r²SCAN predicts that interstitial O in amorphous InGaZnO4 (at a site where it rests at charge 0 as a peroxide ion, with O bonded to Ga at 1.98 Å, Zn at 2.23 Å, In at 2.25 Å, and O bonded to Ga at 1.97 Å, Zn at 2.43 Å) (remark: a learned potential made the glass; not checked against measurements, and a related check on crystals missed; one site in one model) has a transition level ε(0/-2) measured from the VBM of 0.20 eV. r²SCAN predicts that an O atom (neighbours In at 2.00 Å (which has 6 O), In at 2.09 Å (5 O), In at 2.10 Å (6 O); 3.38 Å from the defect) at an O vacancy holding one H (charge +1; as H on metal; the missing O was bonded to 2 In and 2 Zn; nearest metals In at 1.9 Å, Zn at 1.9 Å, In at 2.4 Å, Zn at 2.4 Å and Zn at 3.7 Å) in amorphous 2:1:3 indium-gallium-zinc oxide (remark: not checked against measurements; a learned potential made the glass; without the cell's charged background, about 0.2 eV higher per unit of positive charge; with the core hole its sign may differ) has an initial-state O 1s core-level shift (CLS) from the mean O binding energy in the defect-free film of -0.55 eV and an initial-state chemical shift of the O 1s XPS binding energy from the same atom's defect-free value of -0.62 eV. r2SCAN on HSE06 geometries gives an O interstitial complexed with an O interstitial in low quartz (SiO2) (charge 0, spin 1, about C1 symmetry, nucleus: O with 2 Si at 1.62 to 1.63 Å, 3.48 Å from the atom with the most spin) a ¹⁷O quadrupole coupling constant of -5.57 MHz and a net spin within the atom's Voronoi cell of 0.016 electrons. rev-vdW-DF2 gives the reaction Ru(cod)* → Ru(cyclo[CCH2CH2CHCHCH2CH2CH])* + H* on Ru(0001) (cod: 1,5-cyclooctadiene) a carbon-hydrogen distance in the activated complex (bond being broken) of 1.53 Å, a ν_imag of the transition state (magnitude, slab frozen) of 852 cm-1, a net Bader charge on the adsorbate in the activated complex of -0.04 e and a ZPE correction to the forward barrier of -0.15 eV.